DFT results

Calculations on the nearest metal to an H on metal at an O vacancy holding one H (charge +1) in amorphous In-Ga-Zn oxide (In:Ga:Zn = 2:1:2) with HSE06 on r²SCAN geometries (remark: such values missed their lab check, which had only other elements; a learned potential made the glass; some sites include a lasting rearrangement of the glass) yield a ¹¹⁵In C_Q magnitude (mean of 4 In sites) of 337 MHz, a min. absolute ¹¹⁵In QCC (C_Q, 4 In sites) of 237 MHz, a ¹¹⁵In quadrupole coupling e²qQ/h (C_Q), largest magnitude among 4 sites occupied by In of 451 MHz and a standard deviation (1σ) of the magnitude of the ¹¹⁵In quadrupolar coupling constant C_Q over 4 In sites of 109 MHz.